diamond cubic Si (Fd-3m), interstitial Mn, charge +2, spin 5/2, about Td symmetry / r2SCAN on HSE06 geometries / integrated spin density summed over all Mn sites 3.87 electrons / integrated spin density summed over all Si sites 1.13 electrons
β-silicon nitride (P63/m), Mn replacing Si (Mn_Si), charge state -1, S = 2, approximately Cs symmetry / PBEsol on HSE06 geometries / integrated spin density summed over all Mn sites 3.39 electrons / integrated spin density summed over all N sites 0.44 electrons / integrated spin density summed over all Si sites 0.16 electrons